Computed values

decomposition of CH3CH2I* to CH3CHI* + H* on the (110) surface of molybdenum precovered with ethylbenzene at 1.7 molecules per square nanometer, 1.75 nm² cell, PhEt: ethylbenzene | harmonic transition-state theory on RPBE//rev-vdW-DF2 (remark: the barrier may be far too high, as the path may not begin at the reactant's lowest pose; the layer rearranges into a higher form than its reference, and a lower one may exist; the search may have missed a lower arrangement of the layer; the path may rise further; any barrier to entering the layer is left out; only an estimate, as no saddle converged; further bonds break past the saddle) | decadic logarithm of the reactive sticking coefficient at 300 °C in the absence of blocking by the layer: -18.6
decomposition of surface-bound CH3CH(CH3)OH to surface-bound CH3CH(CH3)O and H on Ru(0001) with 4.9 coadsorbed C2H5 per nm², slab area 1.02 × 10⁻¹⁴ cm² per cell | harmonic transition-state theory on rev-vdW-DF2 (remark: this method missed its lab check on clean surfaces' barriers; the layer has a lower arrangement that the search missed; the search may have missed a lower arrangement of the layer; any barrier to entering the layer is left out; may be too fast, as any rise to the separated fragments isn't counted) | decadic logarithm of the reactive sticking coefficient at 300 °C in the absence of blocking by the layer: -3.4
the reaction IrCp(CO)2* → Ir(CO)2* + (Cp)* on Ir(211) precovered with 5.5 H per nm², 1.82 nm² cell | harmonic transition-state theory on r2SCAN+rVV10//rev-vdW-DF2 (remark: the same calculation in rev-vdW-DF2 missed its lab check on clean surfaces' barriers; the saddle is mainly another motion than the bond's breaking; may be too fast, as any rise to the separated fragments isn't counted) | decadic logarithm of the reactive sticking coefficient at 300 °C in the absence of blocking by the layer: 0.0